{"compound": "hydroxylated monoclinic ZrO2(-111), with 4.5 bridging OH per nm²", "system": "etch step *Zr + *OH + HF(g) → *Zr-F + H2O(g) (HF turning OH into H2O), 1.33 nm² cell", "method": "r2SCAN+rVV10", "zero-point energy contribution to the adsorption energy prior to reaction [eV]": 0.07, "reaction ZPE change, ΔZPE_rxn (separated products minus separated reactants) [eV]": -0.01}
{"compound": "Si–N bond cleavage in the silicon oxynitride cluster model Si(NHSiH₃)(OSiH₃)(OH)-NHSiH₃ by HF₂⁻ in aqueous solution", "system": "associative alternative to the lowest reaction path identified, at 1 M etchant with 3 more explicit waters", "method": "LC-ωPBE-D3(BJ)/SMD//B3LYP-D4", "remark": "this method missed its lab check; ωB97M-V's Si-N barriers are far below those from measured etch rates", "Gibbs energy of activation at 25 °C taken as the largest increase from the reactants or any preceding minimum [kJ/mol]": 51.0}
{"compound": "melt-quenched TiN interlayer about 10 Å thick between bcc W(110) electrodes", "system": "lowest-E of 3 small models, layers in order from the bottom up, parallel close-packed rows", "method": "PBEsol+SOC + Landauer transport", "remark": "the same calculation in r2SCAN missed its lab check on sharp joins of pure metals; a learned potential made the glass; the film is partly ordered", "resistance–area product (RA) [fΩ m²]": 4.21, "average electron reflection coefficient [%]": 75.8, "Landauer conductance per unit area [×10¹⁵ S/m²]": 0.1800}
{"compound": "Ru(0001), with a quarter layer of O in hcp hollows (2×2)", "system": "W atom (bonded to 6 F, and to O of the surface) of intact adsorbed WF6, coverage 0.99 per nm²", "method": "RPBE ΔSCF on r2SCAN+rVV10 geometries", "remark": "its lab check passed, but had no case like this; partly dissociated, with a bond stretched by over 18%; its calibration, in a metal, may not carry over; a bond of the surface opens; less sure for a transition metal in a compound", "binding energy E_b of the tungsten 4f7/2 level with respect to the Fermi energy after calibration to one experimental line [eV]": 34.58}